When GaZnSrGe₂ in I4̄m2 is calculated with r2SCAN, the states at the Fermi level is 0.24 per eV per atom.

When Al₈Au₄CaSi in P4mm is calculated with r2SCAN, the states at the Fermi level is 0.27 per eV per atom.

We ran r2SCAN on IrV₂Si₂ in P4/mbm and found that its states at the Fermi level is 0.38 per eV per atom.

When Sc₆Sb₃As₂Te in C2/m is calculated with r2SCAN, the states at the Fermi level is 0.23 per eV per atom.

We ran r2SCAN on Pu₂FeSrN₄ in Cmcm and found that its states at the Fermi level is 0.36 per eV per atom.

We ran r2SCAN on AuY₂Ge in P2₁/m and found that its states at the Fermi level is 0.70 per eV per atom.

We ran r2SCAN on Al₄Y₃ in Cmcm and found that its states at the Fermi level is 0.71 per eV per atom.

When Y7Ir2Se2 in Imm2 is calculated with r2SCAN, the states at the Fermi level is 0.54 per eV per atom.

We ran r2SCAN on Ga₂In₂Sc₅ in Cmce and found that its states at the Fermi level is 0.78 per eV per atom.

When ordered Sr₀.₅Ca₀.₅Pt₄B in P6/mmm is calculated with r2SCAN, the states at the Fermi level is 0.44 per eV per atom.

When Mo₃ZrB₂C₂ in Amm2 is calculated with r2SCAN, the states at the Fermi level is 0.32 per eV per atom.

We ran r²SCAN+rVV10 on Hf₂Te₃ in P1̄ and found that its states at the Fermi level is 0.47 per eV per atom.

When Au12Zn5Al2 in C2/m is calculated with r2SCAN, the states at the Fermi level is 0.25 per eV per atom.

When Sn₄Rh₅Ca₂ in Fmmm is calculated with r2SCAN, the states at the Fermi level is 0.40 per eV per atom.

When Al₂Pd₃Li₃ in R3m is calculated with r2SCAN, the states at the Fermi level is 0.33 per eV per atom.

When In12GaBi3 in P4/mmm is calculated with r2SCAN, the states at the Fermi level is 0.48 per eV per atom.

When Al₃Au₂Sr₂ in C2/m is calculated with r2SCAN, the states at the Fermi level is 0.48 per eV per atom.

When Sr2Ga5Al3 in Ibam is calculated with r2SCAN, the states at the Fermi level is 0.21 per eV per atom.

When PtPd₂SrAs in P4/nmm is calculated with r2SCAN, the states at the Fermi level is 0.49 per eV per atom.

We ran r2SCAN on Ir₃V₂Mg in P4/mmm and found that its states at the Fermi level is 0.56 per eV per atom.

We ran r2SCAN on ordered SnAs₀.₈P₀.₂ in I4/mmm and found that its states at the Fermi level is 0.31 per eV per atom.

When Sr3In9Ga2 in Immm is calculated with r2SCAN, the states at the Fermi level is 0.33 per eV per atom.

When GaV₆Si in Pm3̄ is calculated with r2SCAN, the states at the Fermi level is 1.01 per eV per atom.

We ran r2SCAN on Nb₃Ti₁₃ in Amm2 and found that its states at the Fermi level is 1.20 per eV per atom.

We ran r²SCAN+rVV10 on BaCaNi in C2/m and found that its states at the Fermi level is 0.79 per eV per atom.

We ran r2SCAN on AuPdMg in Cm and found that its states at the Fermi level is 0.23 per eV per atom.

When AlPd₂Y₂ in Immm is calculated with r2SCAN, the states at the Fermi level is 0.57 per eV per atom.

We ran r2SCAN on BaCu4S4 in I4/m and found that its states at the Fermi level is 0.53 per eV per atom.

When AgRh₅Mg₂B₂ in P4/mbm is calculated with r2SCAN, the states at the Fermi level is 0.38 per eV per atom.

We ran r2SCAN on Ga₂Ti₅Si₂ in Cmce and found that its states at the Fermi level is 0.71 per eV per atom.

We ran r2SCAN on SnCoFeHf in F4̄3m and found that its states at the Fermi level is 0.30 per eV per atom.

We ran r2SCAN on Al₄Au₉Ag₂ in P3̄m1 and found that its states at the Fermi level is 0.26 per eV per atom.